Calculated properties

Compound & System & Theory & Remark & Result \\
\hline
N_O-H complex near the a-HfO2/a-InGaZn4O7 interface & at a depth of 6.7 Å in amorphous InGaZn4O7 from interface 1 & DFT-HSE06 & one site in one model; the passivant doesn't stay bonded at the defect & total spin magnetization in charge state +1 1 Bohr magnetons; maximum on-site spin moment from Hirshfeld partitioning, on N, charge state +1 0.74 Bohr magnetons \\
a Zn vacancy with added 2 H near the interface of amorphous Al2O3 on amorphous InGaZn4O7 & 2.4 Å into the amorphous InGaZn4O7 from interface 1 & DFT-HSE06 & one site in one model & total spin magnetization in charge state 0 0.00 Bohr magnetons \\
P substituting for S beside an empty S site in the other S sublayer of an unsupported 2H-MoS2 monolayer & - & DFT-HSE06 & such sites, shapes and spins missed their lab check & total spin magnetization for charge state -1 0.0 Bohr magnetons; separation between the P atom and its closest neighbour, Mo, for q = -1 2.40 Å; Bader charge on P (q = -1) -0.47 e \\
Si dangling bond (backed by two Ge and one O) with Al in place of the Si near the interface of HfO2/SiO2 on Si0.75Ge0.25(001) strained to Si & 0.4 Å deep in Si0.75Ge0.25 from interface 4, the bottom (001) face of Si0.75Ge0.25 in contact with SiO2 & DFT-HSE06 & one site in one model & total spin magnetization in charge state 0 0.00 Bohr magnetons; shortest bond length of the Al atom, to O, charge state 0 1.687 Å; intrinsic atomic orbital (IAO) partial charge of Al in charge state 0 0.77 e \\
a Si vacancy near the interface of SiO2 on Si(110) & 4.7 Å into the Si from interface 1, at a site bonded to 4 Si & DFT-HSE06 & one site in one model & total spin magnetization in charge state +2 0.00 Bohr magnetons; nearest Si–Si spacing across the vacancy for q = +2 3.74 Å \\
atomic nitrogen (one atom) on free-standing pristine ML 1H-MoS2 & where it comes down on the surface & RPBE-D3(0) on r2SCAN+rVV10 geometries & - & net spin magnetic moment μs 1 Bohr magnetons \\
missing O atom with H added, near the boundary of amorphous HfO2 on amorphous InGaZnO4 & at a depth of 2.4 Å in amorphous InGaZnO4 from interface 1 & DFT-HSE06 & one site in one model & total spin magnetization in charge state +1 0.00 Bohr magnetons; shortest bond length of the H atom, to In, charge state +1 1.737 Å; intrinsic atomic orbital (IAO) partial charge of H in charge state +1 -0.19 e \\
HfO2/Si(001) interface with a nearby oxygen vacancy & Si(001)/a-HfO2, lower interface (#2), 2.6 Å into the HfO2, bonded to 3 Hf & DFT-HSE06 & one site in one model & total spin magnetization in charge state +2 0.00 Bohr magnetons; nearest Hf–Hf spacing across the vacancy for q = +2 3.51 Å \\